Mg4(BH4)(BO3)2F in P2 by r²SCAN, of the electrons alone, at long wavelengths → refractive index 1.443, Δn 0.041
F12InMo3 in P2_1/c, #14, (011) slab by r²SCAN → specific surface energy 0.82 J m⁻²
Ge2IrO6 in Pbcn by r²SCAN → computed smallest valence-to-conduction band separation at the same k-point 0.45 eV
VZnZr in P-4m2, #115 by r²SCAN → computed E_gap 0.00 eV
CuMn2O5Sr in Pnma, #62 by r²SCAN → magnetic moment 0.00 μB per atom
MoO6ScSr3 in R-3c, #167 by HSE → computed smallest valence-to-conduction band separation at the same k-point 2.46 eV
MnO4Tl3 in P6_3, #173 by r²SCAN+U+rVV10 → density 7.93 g/cm^3
Co2Ti4N3 in P4/mmm by GGA-PBEsol → density 6.34 g/cm^3, signed distance to the hull of all other phases (positive above) 42 meV/atom, DOS at EF 0.50 per eV per atom